First-principles data

With optB86b-vdW, we obtain for BePt17O36 (space group P-3m1) a total magnetic moment per atom of 0.00 μB/atom.
With r2SCAN, we obtain for V4Al5 (space group Fmmm, No. 69) a total magnetic moment per atom of 0.00 μB/atom.
Calculations on K2SiP2 (space group Ibam, No. 72) with r²SCAN+rVV10 yield a total magnetic moment per atom of 0.00 μB/atom.
With r2SCAN, we obtain for K2Pd2Sn (space group P-3m1) a total magnetic moment per atom of 0.00 μB/atom.
With r²SCAN+rVV10, we obtain for AlSiSe3 (space group P-31m, No. 162) a total magnetic moment per atom of 0.00 μB/atom.
With r2SCAN, we obtain for ZnIn2SiN4 (space group I-42m, No. 121) a total magnetic moment per atom of 0.00 μB/atom.
With B3LYP, we obtain for ScGa3Al8P12 (space group P1) a total magnetic moment per atom of 0.00 μB/atom.
With r²SCAN+rVV10, we obtain for BaSrAs3 (space group Pnna, No. 52) a total magnetic moment per atom of 0.00 μB/atom.
Calculations on Ba4HfTi3O12 (space group I4mm, No. 107) with r2SCAN yield a total magnetic moment per atom of 0.00 μB/atom.
With HSE06, we obtain for Ba8La15TiO32 (space group C2/m, No. 12) (remark: the magnetic order is undecided) a total magnetic moment per atom of 0.02 μB/atom.
Calculations on Lu2ReC2 (space group Pnma) with r2SCAN yield a total magnetic moment per atom of 0.00 μB/atom.
With r2SCAN, we obtain for Zr10Al3Sb3 (space group Fmm2, No. 42) a total magnetic moment per atom of 0.00 μB/atom.